DFT results

With LAK on r2SCAN geometries, we obtain for diamond (Fd-3m) with 3.12% of the C atoms replaced by Si (5.5×10²¹ cm⁻³) (periodic array of neutral dopants, at the undoped r2SCAN lattice, no spin-orbit coupling) (remark: not checked against measurements) a shift of the valence band edge on doping (aligned at the host's cores) of 0.236 eV, a spectral weight kept by the valence band edge of 91 %, a share of the valence band edge on Si of 5.9 %, a shift of the conduction band edge on doping (aligned at the host's cores) of -0.080 eV, a spectral weight kept by the conduction band edge of 95 % and a share of the conduction band edge on Si of 8.7 %.

Calculations on the gas-phase reaction SiCl(CH3)3 + CH3SH → SiCl(CH3)2(SCH3) + CH4 with transition-state theory with Eckart tunneling on ωB97M-V//ωB97X-D3(BJ) (remark: this method missed its lab check on rates) yield a log10 of the reaction probability per collision (100 °C, high-pressure limit) of -35.5, a log10 of the reaction probability per collision (200 °C, high-pressure limit) of -29.2, a log10 of the reaction probability per collision (300 °C, high-pressure limit) of -25.0 and a log10 of the reaction probability per collision (400 °C, high-pressure limit) of -22.1.

Calculations on a freestanding (101)-oriented ZrO2 thin film 8 cation layers thick, cut from the ferroelectric orthorhombic Pca2_1 phase (polar axis c, in-plane lattice relaxed, with areas as cut, bare, faces named by its polarization as cut) with r2SCAN+rVV10 (remark: not checked against measurements; the film left that phase as it relaxed, and what it became depends on the search) yield an effective coordination number in cation layer 5 (counted from the polarization's positive face) of 6.8.

With GGA-PBEsol, we obtain for perovskite SrZrO3 with 1 In for Zr and 1 interstitial H in 8 formula units (lowest arrangement found, stress-free, space group P1) (remark: not checked against measurements) a lowest zone-center optical phonon (41-atom cell, no LO-TO splitting) of 68 cm-1 and a highest zone-center optical phonon (41-atom cell, no LO-TO splitting) of 3238 cm-1.

With harmonic transition-state theory on RPBE//rev-vdW-DF2, we obtain for the reaction SiH2Cl2* → SiHCl2* + H* on Si-terminated PtSi(011) (axes b < a < c) precovered with 3.8 CH3 per nm² (1.58 nm² cell) a log10 of the backward rate constant in s⁻¹ (300 °C, per site at unit coverages) of 0.1 and a log10 of the reaction probability per collision from the gas (300 °C, if the layer doesn't block it) of -8.5.

With RPBE//r2SCAN+rVV10, we obtain for the reaction C2H5* → C2H5(g) (desorption of a radical) at a surface In atom on InP (110) surface, otherwise clean (a neighbouring P bears nothing, 1.47 nm² cell) (remark: not checked against measurements) a desorption energy of 0.44 eV.

Calculations on an In atom (bonded to 6 O at 2.08 to 2.34 Å) in amorphous In-Ga oxide (In:Ga = 3:1) (defect-free, quenched sample 8) with LAK on r2SCAN geometries (remark: such values missed their lab check, which had only other elements; a learned potential made the glass) yield a quadrupole coupling C_Q of ¹¹⁵In of 159 MHz.

Calculations on the Ru(0001)/bcc Ta(110) CSL heterointerface containing In (one solute atom per 0.76 nm², matched at 6:5 surface cells, rotated by 19.5°, Ta strained by 0.2% and -1.8%) with GGA-PBEsol (remark: the same calculation in r2SCAN missed its lab check; an idealized interface, with no sites tried inside the Ta; the conductor would break within itself first) yield a Rice-Wang change in the work of separation per solute atom (negative if embrittling) (solute on the Ta fracture surface) of -1.07 eV.

Calculations on Au at a substitutional site (Au_Ge) in diamond-cubic germanium (at the measured lattice, charge -2, spin 1/2, about Cs symmetry, nucleus: Ge with 4 Ge at 2.45 to 2.46 Å, 6.03 Å from the atom with the most spin, mean of 2 alike) with PBEsol on HSE06 geometries (remark: not a gapped ground state in this method; sensitive to the k-mesh) yield a net spin on the atom (in its Voronoi cell) of 0.027 electrons.

Calculations on a Zn–Si defect pair (Zn_Ga–Si_As) in zincblende gallium monoarsenide (charge -1, spin 1/2, about C3v symmetry, nucleus: Ga with 4 As at 2.45 to 2.46 Å, 6.14 Å from the atom with the most spin, mean of 3 alike) with DD-PBE0 on HSE06 geometries yield a net spin on the atom (in its Voronoi cell) of 0.007 electrons.

Calculations on the gas-phase reaction AlH(CH3)2 + CH3CH2OH → Al(CH3CH2O)(CH3)2 + H2 with ωB97X-D3(BJ) yield a reaction entropy at 298 K and 1 bar of -40.8 J/(mol K) and a zero-point contribution to the reaction enthalpy of -13.8 kJ/mol.

With HSE06 on r2SCAN geometries, we obtain for an H atom (neighbours Zn at 1.64 Å (which has 3 O), In at 2.02 Å (4 O); nearest O at 2.71 and 2.77 Å) at interstitial H (charge -1; as H on metal; nearest metals Zn at 1.6 Å, In at 2.0 Å, In at 3.3 Å, In at 3.3 Å and Zn at 3.4 Å) in amorphous 5:1:6 indium-gallium-zinc oxide (remark: such values missed their lab check, which had only other elements; a learned potential made the glass; usually not the lowest form at this charge) a quadrupole coupling C_Q of ²H of 0.046 MHz and a field-gradient asymmetry η of 0.60.